Calculated properties

At the ωB97M-V//r²SCAN+rVV10 level, a neutral Si atom on C's site in H-terminated diamond(001)-(2×1) (slab model with a 1.01 nm² lateral cell) (remark: r2SCAN+rVV10 missed its lab check) shows a ΔE<sub>seg</sub> (L9 → L6), <0 favourable of -0.03 eV.

According to RPBE//rev-vdW-DF2, the dissociation of adsorbed MoO<sub>2</sub>Cl<sub>2</sub> into adsorbed MoO<sub>2</sub>Cl and Cl on C<sub>2</sub>H<sub>5</sub>-precovered Mo(110) (3.6 C<sub>2</sub>H<sub>5</sub> per nm²) (slab area 1.12 × 10⁻¹⁴ cm² per cell) (remark: the layer rearranges into a higher form than its reference, and a lower one may exist; it may split as it lands; no saddle, and the path may rise further) has a forward barrier on the proposed reaction coordinate, measured from the adsorbed reactant of 0.24 eV.

According to r²SCAN with semicore states, a Zn atom (bonded to 4 O at 1.94 to 2.15 Å) in amorphous 1:3:2 indium-gallium-zinc oxide (pristine structure from quench run 8) (remark: such values missed their lab check; a learned potential made the glass) has a nuclear quadrupole coupling constant C_Q of ⁶⁷Zn of 23.8 MHz.

At the harmonic transition-state theory on RPBE//rev-vdW-DF2 level, the decomposition of surface-bound (CH3)2NNH2 to surface-bound CH3N(CH2)NH2 and H on Ir(111) with 2.9 coadsorbed CH2CHCH2 per nm² (surface cell area 1.03 nm²) (remark: the layer rearranges into a higher form than its reference, and a lower one may exist; any barrier to entering the layer is left out; may be too fast, as any rise to the separated fragments isn't counted) shows a log10 γ (reaction probability per gas-phase collision with the surface, no blocking by the layer, 300 °C) of -18.0.